Crystal & Functional & Remark & Result \\
\hline
single Co adatom on Ru(0001) covered by one pseudomorphic Ni layer & transition-state theory on RPBE with PBEsol's prefactor & not checked against measurements; it's partly embedded in the top layer; the added element's arrangement is assumed & per-path rate constant for hopping in the lowest-barrier direction at 25 °C 1.4e+10 s⁻¹; per-path rate constant for hopping in the lowest-barrier direction at 100 °C 4.6e+10 s⁻¹; per-path rate constant for hopping in the lowest-barrier direction at 250 °C 1.7e+11 s⁻¹ \\
single Cu adatom on the W(110) surface whose outermost layer is one-quarter Pd & transition-state theory on r2SCAN+rVV10 & not checked against measurements; the added element's arrangement is assumed & per-path rate constant for hopping in the lowest-barrier direction at 25 °C 36000 s⁻¹; per-path rate constant for hopping in the lowest-barrier direction at 100 °C 1.3e+06 s⁻¹; per-path rate constant for hopping in the lowest-barrier direction at 250 °C 7.3e+07 s⁻¹; per-path rate constant for hopping in the lowest-barrier direction at 400 °C 7e+08 s⁻¹ \\
single Cu adatom on Cu(110) with the in-plane lattice compressed by 3% in both directions & transition-state theory on r2SCAN+rVV10 & not checked against measurements; the prefactor is assumed, and may be tenfold off & per-path rate constant for hopping in the lowest-barrier direction at 25 °C 2.8e+08 s⁻¹; per-path rate constant for hopping in the lowest-barrier direction at 100 °C 1.9e+09 s⁻¹; per-path rate constant for hopping in the lowest-barrier direction at 250 °C 1.7e+10 s⁻¹; per-path rate constant for hopping in the lowest-barrier direction at 400 °C 5.9e+10 s⁻¹ \\
single Mo adatom on a bilayer of Ta adopting the in-plane lattice of Mo(110) & transition-state theory on r2SCAN+rVV10 & not checked against measurements; the added element's arrangement is assumed & per-path rate constant for hopping in the lowest-barrier direction at 25 °C 50000 s⁻¹; per-path rate constant for hopping in the lowest-barrier direction at 100 °C 1.8e+06 s⁻¹; per-path rate constant for hopping in the lowest-barrier direction at 250 °C 1e+08 s⁻¹; per-path rate constant for hopping in the lowest-barrier direction at 400 °C 9.7e+08 s⁻¹ \\